DFT results

Ba2Te3 in P-1 was studied in r²SCAN + SOC (remark: The undoped crystal's own electrons and holes change the coefficient by 10 μV/K or more up to 10¹⁸ per cm³ at 900 K, and the second set's often at heavier doping and lower temperature too. Those values hang on the gap, and on giving electrons and holes the same relaxation time. r2SCAN usually makes a gap too narrow. HSE06 gives these bands a gap of 1.41 eV), where its S_undoped(600 K) with DOS scattering equals -790 uV/K and its S_undoped(900 K) with DOS scattering equals -563 uV/K.
BTe in R-3m was studied in HSE06 + SOC, where its S_undoped(900 K) with DOS scattering equals 616 uV/K.
Within r²SCAN + SOC, Ba5Bi2OTe in P4/mmm (remark: The undoped crystal's own electrons and holes change the coefficient by 10 μV/K or more up to 10¹⁸ per cm³ at 600 K and up to 10¹⁹ at 900 K, and the second set's often at heavier doping and lower temperature too. Those values hang on the gap, and on giving electrons and holes the same relaxation time. r2SCAN usually makes a gap too narrow. HSE06 gives these bands a gap of 0.39 eV) is found to have a S_undoped(300 K) with DOS scattering of 98 uV/K, a S_undoped(600 K) with DOS scattering of 90 uV/K and a S_undoped(900 K) with DOS scattering of 94 uV/K.
AsCdGeP in I212121, orthorhombic was studied in r²SCAN + SOC (remark: The undoped crystal's own electrons and holes change the coefficient by 10 μV/K or more up to 10¹⁸ per cm³ at 900 K, and the second set's often at heavier doping and lower temperature too. Those values hang on the gap, and on giving electrons and holes the same relaxation time. r2SCAN usually makes a gap too narrow. HSE06 gives these bands a gap of 1.07 eV), where its S_undoped(600 K) with DOS scattering equals -540 uV/K and its S_undoped(900 K) with DOS scattering equals -349 uV/K.